Boltzmann equation in PET-MAD, on a structure that the potential relaxed and DFT didn't run on zinc-blende magnesium selenide, temperature: 300 finished: mean phonon thermal conductivity κph at 300 K from the Peierls-Boltzmann equation with a learned interatomic potential = 24.83 W m⁻¹ K⁻¹, BTE-calculated κ_latt in the direction of easiest heat flow at 300 K (ML interatomic potential) = 24.83 W m⁻¹ K⁻¹, lowest principal lattice thermal conductivity (LTC) at 300 K from a phonon BTE calculation with a machine learning potential (MLP) = 24.83 W m⁻¹ K⁻¹, κph anisotropy ratio (max/min, 300 K, MLFF + BTE) = 1.00, average lattice thermal conductivity without isotope scattering at 300 K from the Boltzmann transport equation with a machine-learned interatomic potential = 27.67 W m⁻¹ K⁻¹, average phonon linewidth-to-frequency ratio at 300 K from the Boltzmann transport equation with a machine-learned interatomic potential = 0.68 %
Boltzmann equation in PET-OMAD, on a structure that the potential relaxed and DFT didn't run on Cu2PbO2 in C2/c, No. 15, temperature: 300 finished: mean phonon thermal conductivity κph at 300 K from the Peierls-Boltzmann equation with a learned interatomic potential = 1.48 W m⁻¹ K⁻¹, BTE-calculated κ_latt in the direction of easiest heat flow at 300 K (ML interatomic potential) = 1.81 W m⁻¹ K⁻¹, lowest principal lattice thermal conductivity (LTC) at 300 K from a phonon BTE calculation with a machine learning potential (MLP) = 1.26 W m⁻¹ K⁻¹, κph anisotropy ratio (max/min, 300 K, MLFF + BTE) = 1.44, average lattice thermal conductivity without isotope scattering at 300 K from the Boltzmann transport equation with a machine-learned interatomic potential = 1.49 W m⁻¹ K⁻¹, average phonon linewidth-to-frequency ratio at 300 K from the Boltzmann transport equation with a machine-learned interatomic potential = 4.05 %
Boltzmann equation in PET-MAD, on a structure that the potential relaxed and DFT didn't run on PdCuO2 in I4122, No. 98, temperature: 300 finished: mean phonon thermal conductivity κph at 300 K from the Peierls-Boltzmann equation with a learned interatomic potential = 33.48 W m⁻¹ K⁻¹, BTE-calculated κ_latt in the direction of easiest heat flow at 300 K (ML interatomic potential) = 33.92 W m⁻¹ K⁻¹, lowest principal lattice thermal conductivity (LTC) at 300 K from a phonon BTE calculation with a machine learning potential (MLP) = 33.27 W m⁻¹ K⁻¹, κph anisotropy ratio (max/min, 300 K, MLFF + BTE) = 1.02, average lattice thermal conductivity without isotope scattering at 300 K from the Boltzmann transport equation with a machine-learned interatomic potential = 34.89 W m⁻¹ K⁻¹, average phonon linewidth-to-frequency ratio at 300 K from the Boltzmann transport equation with a machine-learned interatomic potential = 0.90 %
Boltzmann equation in PET-MAD, on a structure that the potential relaxed and DFT didn't run on aluminum nitride in P63mc, No. 186, temperature: 300, grain: 20 finished: mean phonon thermal conductivity κph at 300 K from the Peierls-Boltzmann equation with a learned interatomic potential = 285.11 W m⁻¹ K⁻¹, BTE-calculated κ_latt in the direction of easiest heat flow at 300 K (ML interatomic potential) = 287.22 W m⁻¹ K⁻¹, lowest principal lattice thermal conductivity (LTC) at 300 K from a phonon BTE calculation with a machine learning potential (MLP) = 280.88 W m⁻¹ K⁻¹, κph anisotropy ratio (max/min, 300 K, MLFF + BTE) = 1.02, average lattice thermal conductivity without isotope scattering at 300 K from the Boltzmann transport equation with a machine-learned interatomic potential = 285.39 W m⁻¹ K⁻¹, average phonon linewidth-to-frequency ratio at 300 K from the Boltzmann transport equation with a machine-learned interatomic potential = 0.20 %; vs lab value: AlN (phase not stated): thermal conductivity 180 W/(m K) (ceramic, sintered with 8% Y2O3, yttrium aluminate second phase)
Boltzmann equation in PET-MAD, on a structure that the potential relaxed and DFT didn't run on Ir2Fe2BaSb12 in C2/m, No. 12, temperature: 300, grain: 50 finished: mean phonon thermal conductivity κph at 300 K from the Peierls-Boltzmann equation with a learned interatomic potential = 9.62 W m⁻¹ K⁻¹, BTE-calculated κ_latt in the direction of easiest heat flow at 300 K (ML interatomic potential) = 9.76 W m⁻¹ K⁻¹, lowest principal lattice thermal conductivity (LTC) at 300 K from a phonon BTE calculation with a machine learning potential (MLP) = 9.51 W m⁻¹ K⁻¹, κph anisotropy ratio (max/min, 300 K, MLFF + BTE) = 1.03, average lattice thermal conductivity without isotope scattering at 300 K from the Boltzmann transport equation with a machine-learned interatomic potential = 9.68 W m⁻¹ K⁻¹, average phonon linewidth-to-frequency ratio at 300 K from the Boltzmann transport equation with a machine-learned interatomic potential = 0.52 %
Boltzmann equation in PET-MAD, on a structure that the potential relaxed and DFT didn't run on CuTcO4 in Cmcm, temperature: 300 finished: mean phonon thermal conductivity κph at 300 K from the Peierls-Boltzmann equation with a learned interatomic potential = 1.77 W m⁻¹ K⁻¹, BTE-calculated κ_latt in the direction of easiest heat flow at 300 K (ML interatomic potential) = 2.00 W m⁻¹ K⁻¹, lowest principal lattice thermal conductivity (LTC) at 300 K from a phonon BTE calculation with a machine learning potential (MLP) = 1.34 W m⁻¹ K⁻¹, κph anisotropy ratio (max/min, 300 K, MLFF + BTE) = 1.49, average lattice thermal conductivity without isotope scattering at 300 K from the Boltzmann transport equation with a machine-learned interatomic potential = 1.78 W m⁻¹ K⁻¹, average phonon linewidth-to-frequency ratio at 300 K from the Boltzmann transport equation with a machine-learned interatomic potential = 5.47 %
Boltzmann equation in PET-OMat, on a structure that the potential relaxed and DFT didn't run on VPt2O6 in I4/m, No. 87, temperature: 300, grain: 50 finished: mean phonon thermal conductivity κph at 300 K from the Peierls-Boltzmann equation with a learned interatomic potential = 27.23 W m⁻¹ K⁻¹, BTE-calculated κ_latt in the direction of easiest heat flow at 300 K (ML interatomic potential) = 46.38 W m⁻¹ K⁻¹, lowest principal lattice thermal conductivity (LTC) at 300 K from a phonon BTE calculation with a machine learning potential (MLP) = 17.65 W m⁻¹ K⁻¹, κph anisotropy ratio (max/min, 300 K, MLFF + BTE) = 2.63, average lattice thermal conductivity without isotope scattering at 300 K from the Boltzmann transport equation with a machine-learned interatomic potential = 27.38 W m⁻¹ K⁻¹, average phonon linewidth-to-frequency ratio at 300 K from the Boltzmann transport equation with a machine-learned interatomic potential = 0.53 %
Boltzmann equation in PET-MAD, on a structure that the potential relaxed and DFT didn't run on ScY3O6 in R-3, No. 148, temperature: 300 finished: mean phonon thermal conductivity κph at 300 K from the Peierls-Boltzmann equation with a learned interatomic potential = 12.20 W m⁻¹ K⁻¹, BTE-calculated κ_latt in the direction of easiest heat flow at 300 K (ML interatomic potential) = 12.52 W m⁻¹ K⁻¹, lowest principal lattice thermal conductivity (LTC) at 300 K from a phonon BTE calculation with a machine learning potential (MLP) = 11.56 W m⁻¹ K⁻¹, κph anisotropy ratio (max/min, 300 K, MLFF + BTE) = 1.08, average lattice thermal conductivity without isotope scattering at 300 K from the Boltzmann transport equation with a machine-learned interatomic potential = 12.20 W m⁻¹ K⁻¹, average phonon linewidth-to-frequency ratio at 300 K from the Boltzmann transport equation with a machine-learned interatomic potential = 1.40 %
Boltzmann equation in PET-OMat, on a structure that the potential relaxed and DFT didn't run on Ta2Cu3O8 in P-1, No. 2, temperature: 300 (remark: without scattering by spins) finished: mean phonon thermal conductivity κph at 300 K from the Peierls-Boltzmann equation with a learned interatomic potential = 5.07 W m⁻¹ K⁻¹, BTE-calculated κ_latt in the direction of easiest heat flow at 300 K (ML interatomic potential) = 6.70 W m⁻¹ K⁻¹, lowest principal lattice thermal conductivity (LTC) at 300 K from a phonon BTE calculation with a machine learning potential (MLP) = 2.58 W m⁻¹ K⁻¹, κph anisotropy ratio (max/min, 300 K, MLFF + BTE) = 2.60, average lattice thermal conductivity without isotope scattering at 300 K from the Boltzmann transport equation with a machine-learned interatomic potential = 5.08 W m⁻¹ K⁻¹, lattice contribution to the a-axis thermal conductivity at 300 K (MLFF + BTE) = 6.00 W m⁻¹ K⁻¹
Boltzmann equation in PET-MAD, on a structure that the potential relaxed and DFT didn't run on IrCoAs6 in C2/m, No. 12, temperature: 300, grain: 50 finished: mean phonon thermal conductivity κph at 300 K from the Peierls-Boltzmann equation with a learned interatomic potential = 16.34 W m⁻¹ K⁻¹, BTE-calculated κ_latt in the direction of easiest heat flow at 300 K (ML interatomic potential) = 16.74 W m⁻¹ K⁻¹, lowest principal lattice thermal conductivity (LTC) at 300 K from a phonon BTE calculation with a machine learning potential (MLP) = 15.86 W m⁻¹ K⁻¹, κph anisotropy ratio (max/min, 300 K, MLFF + BTE) = 1.06, average lattice thermal conductivity without isotope scattering at 300 K from the Boltzmann transport equation with a machine-learned interatomic potential = 16.36 W m⁻¹ K⁻¹, average phonon linewidth-to-frequency ratio at 300 K from the Boltzmann transport equation with a machine-learned interatomic potential = 0.26 %
Boltzmann equation in PET-MAD, on a structure that the potential relaxed and DFT didn't run on Pt2CuBS4 in P42/mcm, No. 132, temperature: 300 finished: mean phonon thermal conductivity κph at 300 K from the Peierls-Boltzmann equation with a learned interatomic potential = 17.40 W m⁻¹ K⁻¹, BTE-calculated κ_latt in the direction of easiest heat flow at 300 K (ML interatomic potential) = 19.89 W m⁻¹ K⁻¹, lowest principal lattice thermal conductivity (LTC) at 300 K from a phonon BTE calculation with a machine learning potential (MLP) = 12.41 W m⁻¹ K⁻¹, κph anisotropy ratio (max/min, 300 K, MLFF + BTE) = 1.60, average lattice thermal conductivity without isotope scattering at 300 K from the Boltzmann transport equation with a machine-learned interatomic potential = 17.71 W m⁻¹ K⁻¹, average phonon linewidth-to-frequency ratio at 300 K from the Boltzmann transport equation with a machine-learned interatomic potential = 1.21 %
Boltzmann equation in PET-MAD, on a structure that the potential relaxed and DFT didn't run on RbInSb2As2 in C2, temperature: 300 finished: mean phonon thermal conductivity κph at 300 K from the Peierls-Boltzmann equation with a learned interatomic potential = 1.34 W m⁻¹ K⁻¹, BTE-calculated κ_latt in the direction of easiest heat flow at 300 K (ML interatomic potential) = 2.26 W m⁻¹ K⁻¹, lowest principal lattice thermal conductivity (LTC) at 300 K from a phonon BTE calculation with a machine learning potential (MLP) = 0.56 W m⁻¹ K⁻¹, κph anisotropy ratio (max/min, 300 K, MLFF + BTE) = 4.02, average lattice thermal conductivity without isotope scattering at 300 K from the Boltzmann transport equation with a machine-learned interatomic potential = 1.35 W m⁻¹ K⁻¹, average phonon linewidth-to-frequency ratio at 300 K from the Boltzmann transport equation with a machine-learned interatomic potential = 1.68 %